Simulation summary

r2SCAN gives an O vacancy with added H and OH near the interface of SiO2 on Si(001) (model 3) (5.6 Å into the amorphous SiO2 from interface 1) (remark: one site in one model; a lower structure may be missing; not checked against measurements) a passivation energy with atoms taken from or released to H2 and O2 molecules, EF at mid-gap of Si (negative exothermic) of -4.84 eV and a passivation reaction energy (negative if exothermic) from H2O (Fermi level at mid-gap of Si) of -2.36 eV.